Computed values

Compound & Case & Functional & Zero-point vibrational energy [eV] & Harmonic wavenumber of the lowest-frequency vibration [1/cm] & Harmonic wavenumber of the highest-frequency mode [1/cm] \\
\hline
gaseous InCl2(OMe)⁺ & doublet, cation of: dichloro(methoxo)indium & ωB97X-D3(BJ) & 1.110 & 29 & 3164 \\